Computed values

compound, space group, system, theory, result
Co2ZnGe, Fm-3m, "(110) surface, 8.0 Å thick film", GGA-PBE, density of electronic states g(E) within roughly 0.2 eV on either side of the Fermi level 0.800 states/eV per atom
ZrGa2-type TiAl2, -, "(100) surface, 7.8 Å thick film", PET-OMAD-S (machine-learned potential), γ_surf 1.84 J/m2
antiperovskite Ca3NBi, -, -, PBE+D4, enthalpy of formation -1.04 eV per atom
VGaO3, R-3, -, SevenNet-0 (machine-learned potential), elastic stiffness constant C44 45.60 GPa; highest Γ-point phonon frequency of the simulation cell 596.0 cm-1; Poisson's ratio (Hill) 0.389; longitudinal sound velocity v_l (polycrystalline) 6.871 km s⁻¹; transverse sound velocity v_t of the polycrystalline aggregate 2.931 km s⁻¹; Debye temperature (elastic) 452.0 K
CsRbO2, Imm2, "(100) surface, 10.5 Å thick film", GGA-PBE, VBM depth below vacuum 1.97 eV
MoVS4, P-6m2, "arsenic substitutional on sulfur (As_{S}) (next to 3 Mo), 25% As doping", PBE+D3(BJ), a 3.102 angstrom; lattice parameter c 11.98 angstrom; average distance from the dopant site to its 3 nearest neighbors 2.660 angstrom; change in average atomic volume -1.196 %
BST 50/50 (BaSrTi2O6), P4mm, "fluorine substitutional on oxygen (F_{O}) (site 3 of 4), substitution level 1/18", GGA-PBEsol, a 3.958 angstrom; lattice parameter c 7.872 angstrom; average distance from the dopant site to its 2 nearest neighbors 2.145 angstrom; change in average atomic volume 0.217 %
SrSnS3, Pnma, "(010) surface, 5.8 Å film", PET-OMAD-S+D3(BJ) (machine-learned potential), γ_surf 0.88 J/m2